the gas-phase reaction SiH3Br → SiH3 + Br by PBE0-D3(BJ) → reactant Si-Br distance to the leaving group 2.217 angstrom, total bond order to the leaving ligand (Wiberg-Mayer analysis) 0.96, relaxed force constant of the dissociating bond 234 N/m, Bader charge of the leaving ligand in the reactant -0.72 e, non-ZPE-corrected dissociation energy to fragments in their unrelaxed geometries 398 kJ/mol